transition-state theory on r2SCAN+rVV10 predicts that a single Zn adatom on bare monoclinic ZrO2(-111) (remark: this method missed its lab check on barriers; the prefactor is assumed, and may be tenfold off) has a jump rate per path in the next-easiest direction after the easiest at 25 °C of 2.4e+08 s⁻¹, a jump rate per path in the next-easiest direction after the easiest at 100 °C of 2.3e+09 s⁻¹, a jump rate per path in the next-easiest direction after the easiest at 250 °C of 3e+10 s⁻¹ and a jump rate per path in the next-easiest direction after the easiest at 400 °C of 1.3e+11 s⁻¹. PBEsol on r2SCAN geometries predicts that Al solute atom at an Cd lattice site, coherent TB on (111), in cadmium telluride (F4̄3m, #216) (rotational twin, defect charge q = +1) (remark: not checked against measurements) has a dopant segregation energy at the site closest to the fault plane, taken from the side of the polar fault with the lower dopant energy, negative values meaning segregation is favored of 0.012 eV and a minimum segregation energy over sites near the planar fault, for the side of the polar fault on which the defect has the lower energy, negative if bound to the fault of -0.005 eV.